Formula  Space group  Case  Theory  Remark  Result
formation of SiIOC(CH3)(CHC(CH3)(O))* and I* from SiI2OC(CH3)(CHC(CH3)(O))* on the IrSi(011) surface terminated by Si atoms (axes chosen so that b < a < c)  -  -  harmonic transition-state theory on optB88-vdW//rev-vdW-DF2  the same calculation in rev-vdW-DF2 missed its lab check on barriers  log10 of the forward rate constant in s⁻¹ (200 °C) 11.1; log10 of the forward rate constant in s⁻¹ (300 °C) 11.5; log10 of the forward rate constant in s⁻¹ (400 °C) 11.7; log10 of the backward rate constant in s⁻¹ (300 °C, per site at unit coverages) 6.0
polar orthorhombic (space group No. 29) HfO2 co-substituted with Al (12.5% of cation sites) and Si (6.25% of cation sites) plus compensating O-site vacancies (3.12% of O sites)  -  stress-free, one quasi-random Hf26Al4Si2O62 cell, single domain, axis 1 the long one and 3 along the polarization as counted from fluorite  HSE06  not checked against measurements; the polar phase is strongly distorted; uncertain, as one strain is very soft  piezoelectric constant d33 -3.0 pm/V; piezoelectric constant d31 -5.4 pm/V; piezoelectric constant d32 -0.9 pm/V; piezoelectric constant d15 -22.5 pm/V; piezoelectric constant d24 8.9 pm/V
otherwise H-saturated Si(001)(2×1) containing SB steps without rebonding  -  reaction SiH3Cl(g) → SiH2Cl* + H* (dissociative adsorption) at two neighbouring atoms of a step's edge (bare Si and bare Si), 4.73 nm² cell  RPBE//r²SCAN+rVV10  r2SCAN+rVV10 missed its lab check on barriers; a spin crossing wasn't calculated; its electronic state is in doubt  activation barrier (from the adsorbed state) 0.18 eV; transition-state energy (relative to the separated reactants) 0.39 eV; reverse barrier 2.04 eV; overall barrier (largest rise from any state to a later one) 0.39 eV
rutile SnO2  P42/mnm  vacancy on Sn's site, charge -4, no free-carrier scattering, averaged over directions  HSE06 (partly with r²SCAN force constants) + T-matrix and Boltzmann transport  the same calculation in r2SCAN missed its lab check on dopants that give free carriers; the defect's scattering is probably a little low; the change in the bonds probably reaches beyond the atoms calculated; a lower structure may have been missed; this charge state may not be the stable one  threshold defect concentration (lowering the lattice thermal conductivity at 300 K by 10%) 8.5e+18 cm⁻³; threshold defect concentration (lowering the lattice thermal conductivity at 300 K by 50%) 1.1e+20 cm⁻³